First-principles data

1. reaction Ni(tmeda)Cl2* → Ni(CH3N(CH3)CH2CHN(CH3)CH3)Cl2* + H* on Si-terminated NiSi2(111), tmeda: tetramethylethylenediamine: rev-vdW-DF2 (remark: this method puts whole depositions too far uphill) reaction energy (each species adsorbed separately) 0.71 eV
2. reaction Ti(C6H6)* → Ti(cyclo[CCHCHCHCHCH])* + H* on Si-terminated C54-TiSi2(111): rev-vdW-DF2 (remark: this method missed its lab check; the barrier may be too low, as DFT didn't follow the whole path) activation barrier from the adsorbed reactant 1.84 eV
3. dicobalt hexacarbonyl tert-butylacetylene adsorbed on Mo(110), with half a layer of O in threefold hollows (2×1), undissociated, 0.55 molecules/nm²: r²SCAN+rVV10 (remark: at best metastable, as a reacted form is lower in r2SCAN+rVV10) shortest bond from adsorbate C to surface Mo 2.07 Å, shortest bond from adsorbate O to surface Mo 2.12 Å, largest change in C-O bond length on adsorption 0.199 Å, largest change in Co-C bond length on adsorption 0.108 Å, largest change in C-C bond length on adsorption -0.021 Å
4. gas-phase DEA reaction CHFBr + e⁻ → CHBr + F⁻: CCSD(T)//ωB97X-D3(BJ) (remark: not checked against measurements; a ground state's spin is unsure; spin-contaminated) thermochemical threshold energy at 0 K 1.42 eV
5. lithium–beryllium neutral-atom pair in isolation, lowest electronic state identified: scalar-relativistic r²SCAN highest occupied orbital energy (0.6 Å apart) -5.76 eV, highest occupied orbital energy (0.7 Å apart) -5.57 eV, highest occupied orbital energy (0.8 Å apart) -5.36 eV, highest occupied orbital energy (0.9 Å apart) -5.13 eV, highest occupied orbital energy (1 Å apart) -4.89 eV, highest occupied orbital energy (1.1 Å apart) -4.64 eV
6. amorphous 4:2:3 indium-gallium-zinc oxide, Ga atom (bonded to 5 O; 3.45 Å from the defect) at an O vacancy holding two H (charge +2; as one H on metal and a hydroxyl; the missing O was bonded to 3 In; nearest metals In at 2.0 Å, In at 2.2 Å, In at 2.2 Å, Ga at 3.0 Å and Zn at 3.1 Å): DFT-r2SCAN (remark: not checked against measurements; a learned potential made the glass; without the cell's charged background, about 0.2 eV higher per unit of positive charge; with the core hole its sign may differ) initial-state Ga 1s binding-energy shift (relative to its element's mean in the defect-free film) 0.24 eV, initial-state Ga 1s binding-energy shift (relative to the same atom without the defect) 0.23 eV
7. amorphous gallium zinc oxide with an atomic Ga:Zn ratio of 1:2, O atom (neighbours Ga at 1.82 Å (which has 4 O), Zn at 1.93 Å (4 O), Zn at 1.93 Å (4 O); 3.33 Å from the defect) at an O vacancy holding one H (charge +1; as H on metal; the missing O was bonded to 1 Ga and 3 Zn; nearest metals Ga at 1.8 Å, Zn at 1.9 Å, Zn at 2.4 Å, Zn at 3.0 Å and Zn at 3.2 Å): HSE06 ΔSCF on r²SCAN geometries (remark: not checked against measurements; a learned potential made the glass; without the cell's charged background, about 0.2 eV higher per unit of positive charge) core-level O 1s binding-energy shift (relative to its element's mean in the defect-free film) -0.19 eV
8. InGaZnO₄ in P2/m, No. 10, Mn-on-Ga substitution, Ga and Zn ordered in rows, charge 0, spin 2, about Cs symmetry, nucleus: O with 1 Ga at 1.87 Å, 1 Mn at 1.97 Å and 1 Zn at 1.98 Å, 1.97 Å from the atom with the most spin, mean of 2 alike: DFT-HSE06 net p spin on the atom (in its PAW sphere) 0.029 electrons
9. interstitial H in a non-crystalline In-Ga-Zn mixed oxide (In:Ga:Zn = 1:4:1 by moles of metal), N = 174 atoms, sample 5: HSE06 (relaxed in HSE06) + transition-state theory with r²SCAN prefactors (remark: a learned potential made the glass; the activation energy is too high, to judge by measurements) activation energy of the defect's diffusivity (charge +1, 100 to 400 °C) 1.55 eV, log10 of the diffusivity's Arrhenius prefactor in cm²/s (charge +1, 100 to 400 °C) -0.7
10. TiN in Fm-3m, No. 225, Al-on-N substitution: PBEsol on r²SCAN geometries (remark: not checked against measurements) solution energy (against bulk Al and N2) 8.81 eV
11. Pca2_1 HfO₂ (111) slab in vacuum (5 cation layers), polar axis ∥ c, 1×2 cell (90 Å²), OH⁻ adsorption on the (+) face and H⁺ adsorption on the (−) face, 1 each per cell: r²SCAN+rVV10 (remark: not checked against measurements) mean bond length of O bound to 2 cations (at the polarization's positive face) 2.01 Å, mean Bader charge of O bound to 2 cations (at the polarization's positive face) -1.28 e, mean bond length of O bound to 3 cations (at the polarization's positive face) 2.16 Å, mean Bader charge of O bound to 3 cations (at the polarization's positive face) -1.33 e, mean bond length of O bound to 4 cations (at the polarization's positive face) 2.18 Å, mean Bader charge of O bound to 4 cations (at the polarization's positive face) -1.34 e
12. gas-phase reaction InCp + HF → InF + CpH: r²SCAN-D4//PBE0-D3(BJ) (remark: not checked against measurements; the saddle lies below the separated products; the barrier from the reactants' complex may be much higher) activation enthalpy at 298 K (one step, from separated reactants) 1.1 kJ/mol
13. amorphous gallium zinc oxide with an atomic Ga:Zn ratio of 2:1, O atom (bonded to 1 Ga and 2 Zn; 1.59 Å from the defect) at interstitial H (charge +1; as a hydroxyl; nearest metals Zn at 2.3 Å, Ga at 2.4 Å, Zn at 2.6 Å, Zn at 2.8 Å and Ga at 3.1 Å): DFT-r2SCAN (remark: not checked against measurements; a learned potential made the glass; without the cell's charged background, about 0.2 eV higher per unit of positive charge; with the core hole its sign may differ) initial-state O 1s binding-energy shift (relative to its element's mean in the defect-free film) 0.08 eV, initial-state O 1s binding-energy shift (relative to the same atom without the defect) 0.59 eV
14. organosilicate glass (SiCOH) with CH2 as a quarter of its bridges (modelled as Si32C16O48H32), reaction Si-C + H2O → Si-OH + H-C of one molecule with one Si-C bond, at one 1.86 Å bond picked as typical, with the attacked Si bonded to 3 O and 1 C, and the leaving C to 2 H and 2 Si at angles of 106°, 109° and 117° to the bond: transition-state theory on r²SCAN+rVV10 (remark: not checked against measurements; the glass is a bond-switching model; no tunnelling or back reaction) log10 of the prefactor in s⁻¹ (including the zero-point term, 25 °C) 14.0, log10 of the rate constant in s⁻¹ (once the molecule is beside the bond, 400 °C) -4.6, log10 of the rate per bond in s⁻¹ (in equilibrium with the gas at 1 bar, 400 °C) -8.8, log10 of the prefactor in s⁻¹ (including the zero-point term, 400 °C) 12.7, log10 of the rate constant in s⁻¹ (once the molecule is beside the bond, 900 °C) 2.4, log10 of the rate per bond in s⁻¹ (in equilibrium with the gas at 1 bar, 900 °C) -2.7
15. an O vacancy near the interface of amorphous HfO2 on amorphous InGaZn4O7, 5.4 Å into the amorphous HfO2 from interface 1, total charge +1, reaction: H in the O vacancy → the vacancy + H on a nearby anion: DFT-r2SCAN (remark: one path at one site in one model; not checked against measurements) forward barrier 2.27 eV, reverse barrier 0.39 eV, reaction energy (final less initial state) 1.88 eV
16. a Si dangling bond (backed by two Si and one O) near the interface of HfO2/nitrided SiO2 on Si(001), 0.4 Å into the Si from interface 1, the upper (001) face of Si against SiO2, total charge 0, reaction: Si• + H2 → Si-H + H: HISS (remark: one path at one site in one model; the released atom ends up bonded, not free; the same calculation in HSE06 missed its lab check) energy of the initial state relative to the neutral dangling bond alone and H2 in the gas 0.08 eV, energy of the transition state relative to the neutral dangling bond alone and H2 in the gas 0.94 eV, reaction energy from separated reactants to separated products 0.82 eV
17. short-circuited Ta(110)/ZrO₂(001)/Ta(110) capacitor with a polar Pca2_1 film, 8 cation layers in the film, Ta (bcc, Im-3m) strained to the film's in-plane lattice, sharp-interface monodomain model, P defined with respect to cubic fluorite: LDA on r²SCAN+rVV10 geometries (remark: the same calculation in r2SCAN+rVV10 missed its lab check; includes any change in the interface's bonding) change in the electron barrier on polarization switching (pointing away from the electrode minus toward it) -0.16 eV
18. OH-covered Cu₂O(100) (5.6 bridging OH per nm²), a model for native Cu oxide, reaction MoO2Br2 → MoO2Br* + Br* (with one of the surface's OH pulled off it and onto the Mo), 10 Pa gas pressure, 1.43 nm² cell: transition-state theory on optB88-vdW//r²SCAN+rVV10 (remark: r2SCAN+rVV10 missed its lab check on sticking probabilities; an electron probably moves on adsorption; its electronic state is in doubt; the product can fall back, so it assumes a further step that takes 1 s) log10 of the net rate per site in s⁻¹, ignoring competing reactions (150 °C) 4.1, log10 of the net rate per site in s⁻¹, ignoring competing reactions (250 °C) 1.7, log10 of the net rate per site in s⁻¹, ignoring competing reactions (350 °C) -0.7, log10 of the net rate per site in s⁻¹, ignoring competing reactions (450 °C) -2.5
19. dissociative attachment process e + NbOCl₂ → O + NbCl₂⁻ in the gas phase: r²SCAN-D4//ωB97X-D3(BJ) (remark: not checked against measurements; a ground state's spin is unsure) thermochemical threshold energy at 0 K 6.52 eV
20. Si-I, Zn–Cu defect pair (Zn_Si–Cuᵢ), charge 0, spin 1/2, about Cs symmetry, nucleus: Zn with 4 Si at 2.27 to 2.55 Å and 1 Cu at 2.32 Å, part of the defect, 2.55 Å from the atom with the most spin: PBEsol on HSE06 geometries net spin on the atom (in its Voronoi cell) 0.067 electrons
21. AlAs in F-43m, No. 216, twin lamella with a thickness of 3d (d = interplanar spacing) on (111), two-interface total: HSE06 on r²SCAN geometries (remark: not checked against measurements) fault energy 20.6 mJ/m²
22. bare W(110), reaction C6H13S* → C6H13* + S* at a full inhibitor layer of hexanethiol (bound by HexSH → C6H13S* + ½ H2; 6.1 per nm²), 1.48 nm² cell: transition-state theory on r²SCAN+rVV10 (remark: this method missed its lab check on layers' densities and losses; the loss may only thin the layer; the product can fall back, so it assumes a further step that takes 1 s; the products may lie far above their lowest places; the reference surface relaxed to a lower form) log10 of the net rate per site in s⁻¹, ignoring competing reactions (150 °C) 1.4, log10 of the net rate per site in s⁻¹, ignoring competing reactions (250 °C) 1.2, log10 of the net rate per site in s⁻¹, ignoring competing reactions (350 °C) 1.0, log10 of the net rate per site in s⁻¹, ignoring competing reactions (450 °C) 0.8
23. α-TeO₂, Cr-on-Te substitution: DD-RSH-CAM distance from the Cr atom to its nearest neighbour, O (charge -1) 1.82 Å, displacement of the Cr atom from the lattice site (charge -1) 0.22 Å, distance from the Cr atom to its nearest neighbour, O (charge -2) 2.00 Å, displacement of the Cr atom from the lattice site (charge -2) 0.28 Å
24. AlN(0001), with NH2 on three in four of the top Al atoms and NH3 on the rest, reaction N-H* + HfCp2Cl2 → N-Hf(C5H5)2Cl* + HCl (HfCp2Cl2 = dichlorobis(cyclopentadienyl)hafnium), 1.00 nm² cell: r²SCAN+rVV10 (remark: the polar slab has an unscreened field) Bader charge of the reacting H atom at the transition state 0.47 e, Bader charge of the reacting Hf atom at the transition state 2.31 e, Bader charge of the reacting Cl atom at the transition state -0.69 e